{"formula": "ordered Na₀.₅Li₁.₅Si₃", "sg": "Pnma, orthorhombic", "case": "conduction electrons", "xc": "r2SCAN + SOC", "remark": "The undoped crystal's own electrons and holes change the coefficient by 10 μV/K or more up to 10¹⁸ per cm³ at 300 K, up to 10¹⁹ at 600 K and up to 10²⁰ at 900 K, and the second set's often at heavier doping and lower temperature too. Those values hang on the gap, and on giving electrons and holes the same relaxation time. r2SCAN usually makes a gap too narrow. HSE06 gives these bands a gap of 0.47 eV", "Seebeck coefficient (1e+18 cm⁻³ doping, 300 K) [μV/K]": -499, "Seebeck coefficient (1e+19 cm⁻³ doping, 300 K) [μV/K]": -376, "Seebeck coefficient (1e+20 cm⁻³ doping, 300 K) [μV/K]": -184, "Seebeck coefficient (1e+21 cm⁻³ doping, 300 K) [μV/K]": -49}
{"formula": "PtAsP", "sg": "P2₁3, cubic", "case": "conduction electrons", "xc": "r2SCAN + SOC", "remark": "The undoped crystal's own electrons and holes change the coefficient by 10 μV/K or more up to 10¹⁹ per cm³ at 900 K, and the second set's often at heavier doping and lower temperature too. Those values hang on the gap, and on giving electrons and holes the same relaxation time. r2SCAN usually makes a gap too narrow. HSE06 gives these bands a gap of 1.10 eV", "Seebeck coefficient (1e+18 cm⁻³ doping, 300 K) [μV/K]": -402, "Seebeck coefficient (1e+19 cm⁻³ doping, 300 K) [μV/K]": -215, "Seebeck coefficient (1e+20 cm⁻³ doping, 300 K) [μV/K]": -81, "Seebeck coefficient (1e+21 cm⁻³ doping, 300 K) [μV/K]": -59}
{"formula": "magnesium fluoroborate (Mg(BF₄)₂)", "sg": "C2/m, monoclinic", "case": "conduction electrons", "xc": "HSE06 + SOC", "Seebeck coefficient (1e+18 cm⁻³ doping, 300 K) [μV/K]": -434, "Seebeck coefficient (1e+19 cm⁻³ doping, 300 K) [μV/K]": -241, "Seebeck coefficient (1e+20 cm⁻³ doping, 300 K) [μV/K]": -84}
{"formula": "Ir₃Ge₇", "sg": "Im3̄m, cubic", "case": "conduction electrons", "xc": "r2SCAN + SOC", "remark": "The undoped crystal's own electrons and holes change the coefficient by 10 μV/K or more up to 10²⁰ per cm³ at 300 K, up to 10²¹ at 600 K and up to 10²¹ at 900 K, and the second set's often at heavier doping and lower temperature too. Those values, of which some even have their sign reversed, hang on the overlap, and on giving electrons and holes the same relaxation time. HSE06 gives these bands no gap", "Seebeck coefficient (1e+18 cm⁻³ doping, 300 K) [μV/K]": 38, "Seebeck coefficient (1e+19 cm⁻³ doping, 300 K) [μV/K]": 38, "Seebeck coefficient (1e+20 cm⁻³ doping, 300 K) [μV/K]": 36, "Seebeck coefficient (1e+21 cm⁻³ doping, 300 K) [μV/K]": -21}